DFT results

* S in the Σ11 (332) symmetric grain boundary with a [1-10] tilt axis in bcc Mo, interstitial, 4.3 solute atoms per nm²: LAK + Landauer transport (remark: the same calculation in r2SCAN missed its lab check on pure metals' clean boundaries; may not be converged) change in specific resistance relative to the clean grain boundary -0.022 fΩ m², AR 0.935 fΩ m², mean electron reflectivity 51.9 %, area-normalized Landauer conductance 0.5552 ×10¹⁵ S/m²
* interstitial O at the asymmetric 77° grain boundary (9 -5 -4 -3)/(-3 8 -5 -7) in hcp Ru, site ranked 3 of 116 from the most stable by a learned potential, 1.09 solute atoms per nm²: r²SCAN + Landauer transport (remark: this method missed its lab check on pure metals' clean boundaries) change in specific resistance relative to the clean grain boundary 0.056 fΩ m², AR 0.760 fΩ m², R̄ (incident from (9 -5 -4 -3) grain) 53.0 %, R̄ (incident from (-3 8 -5 -7) grain) 56.5 %, area-normalized Landauer conductance 0.7206 ×10¹⁵ S/m²